Calculated properties

RuCl₄ on O-precovered Ru(0001) (9.8 O/nm²), 1.02 nm² cell / rev-vdW-DF2 (remark: this method missed its lab check on clean surfaces; it may split as it lands) / change in adsorption energy relative to the clean surface (positive = weaker binding): 3.56 eV